According to r²SCAN, bulk InAs (F-43m) in which 3.12% of the indium sites are occupied by titanium (impurity density 5.6×10²⁰ cm⁻³) (periodic array of neutral dopants, at the undoped r2SCAN+rVV10 lattice, a competing form, site symmetry -43m) (remark: not checked against measurements) has an energy relative to the preferred configuration with -42m site symmetry of 0.09 eV, an avg. NN bond length at the Ti atom of 2.528 Å, a Ti displacement from the substitutional site of 0.00 Å and a total moment μ$_{tot}$ per dopant of 0.93 μ_B.